Calculated properties

compound, symmetry, system, functional, result
NiRhRu4, P3m1, under 7.5 GPa pressure, BEEF-vdW, mean atomic volume 13.2 Å³ per atom
CoS6Ti3, R3, "R3 ordering, 55% unlike pairs", PET-OMat-S (machine-learned potential), highest Γ-point phonon frequency of the simulation cell 366.4 cm^-1; energy relative to the R-3 ordering 73.72 meV per atom